Calculations on the (10-11) AlMo2 surface [P-3m1] (t_film = 11.0 Å) with r2SCAN+SOC (remark: doubtful: it includes the strain energy of another functional's geometry) yield a surface energy γ of 2.53 J/m². With r²SCAN, we obtain for sodium on the rubidium site (NaRb) in Cl4In2RbTl [P2/m] (site fraction 1/4) (remark: doubtful: the cells may differ in a second way, such as a distortion that only some of them made, so their differences needn't come from the stated change) a substitutional energy of 0.17 eV.